Computed values

orthorhombic AlBAsSb (Pmm2) by PET-OMat-S (machine-learned potential) -> lowest optical phonon frequency at Γ (imaginary shown as negative) 96.19 cm^-1
3R-AgInO2, [1-100] axis strained by +2.4%, remaining dimensions unchanged by PET-OMat-S (machine-learned potential) -> lowest optical phonon frequency at Γ (imaginary shown as negative) 79.19 cm^-1